Simulation summary

At the r²SCAN level, EuAg3Au2 (No. 65) (remark: doubtful: it includes the strain energy of another functional's geometry) shows a ΔE_mix vs. P6/mmm EuAu5 and P6/mmm EuAg5 of -24.97 meV/atom.